We ran DFT (r2SCAN) on CsKAg2F6 [I422] and found that its N(E) within ~0.4 eV of E_F is 0.265 states/eV per atom.

We ran hybrid DFT (HSE06) on neutral Mo_Ti (site 2 of 2) in Al5MoTi2 [P4/mmm] (32-atom cell) and found that its N(E) within ~0.4 eV of E_F is 0.356 states/eV per atom.

We ran DFT (r2SCAN) on C_P (next to 3 Al and 1 In) in AlIn5P2As4 [P3m1] (1 in 8) and found that its a-axis length is 4.167 Å, its c-axis lattice parameter is 20.81 Å, its mean distance between the dopant and its 4 nearest neighbours is 2.152 Å and its relative change in volume per atom is -1.929 %.

When WV2 [I4/mmm] is calculated with GAM, the N(E) within ~0.4 eV of E_F is 1.218 states/eV per atom.

We ran r2SCAN+rVV10 on Ga substituting for Cd (site 3 of 4) in Cd4Zn2SeTe5 [P1] (1 in 8) (remark: doubtful: the moment doesn't fit the electron count, so bands are partly filled on this k-mesh) and found that its M_tot per cell is 0.667 μ_B and its maximum local spin moment is 0.162 μ_B.

We ran HISS on a (0 1 0)-oriented surface of Au2Ca3Sr4 [C2/m] (6.2 Å film) and found that its N(E) within ~0.2 eV of E_F is 0.825 states/eV per atom.

When Fe_Ni (16-fold site) in Ni5Ta [F-43m] (1 in 20) is calculated with DFT (r2SCAN), the N(E) within ~0.4 eV of E_F is 0.811 states/eV per atom, the spin polarisation of the electronic states near the Fermi level is -28.85 %, the M_tot per cell is 6.171 μ_B and the maximum local spin moment is 3.154 μ_B.

We ran DFT-PBEsol on Au_Pt (next to 8 Cr and 4 Pt) in Pt3Cr5 [Cmmm] (1 in 12) (remark: doubtful) and found that its substitution energy E_sub is 1.01 eV.